First-principles data

compound & case & functional & remark & mean bond length of oxygen with 3 cation neighbours on the face of higher vacuum level E_vac [Å] & average Bader charge of O bonded to 3 cations at the surface with the higher vacuum level [e] & mean bond length of oxygen with 4 cation neighbours on the face of higher vacuum level E_vac [Å] & average Bader charge of O bonded to 4 cations at the surface with the higher vacuum level [e] & average bond distance d_avg on the higher-vacuum-level face for OH coordinated by 1 cation [Å] & ⟨q_Bader⟩ for OH coordinated by 1 cation on the higher-E_vac surface [e] \\
\hline
unsupported (101) nanosheet comprising 5 cationic layers of t-Hf0.5Zr0.5O2 (P42/nmc) & Miller indices referred to a 3.6 × 3.6 × 5.2 Å cell, alternating Hf and Zr planes, 5 H2O adsorbed per 45 Å² cell on each surface & r2SCAN+rVV10 & not checked against measurements; some molecules are loosely bound and turn easily; sensitive to the arrangement of H & 2.11 & -1.31 & 2.21 & -1.34 & 2.11 & -0.69 \\